Calculated properties

With PBEsol, we obtain for TaMo3C4 (Pm-3m, No. 221) a density of states N(E) averaged over approximately E_F ± 0.4 eV of 0.535 states/eV per atom.
Calculations on a (001) slab of Co2Pt3Ni4 (C2/m, No. 12) (11.1 Å thin film) with PBEsol yield a net magnetic moment μ of 0.9 μB per atom.
With PBEsol, we obtain for 3R-YCuO2 a computed smallest valence-to-conduction band gap at the same k-point of 2.649 eV.
With r2SCAN, we obtain for Ga4Al2N3P3 (R3) an a of 6.035 Å and a c of 17.44 Å.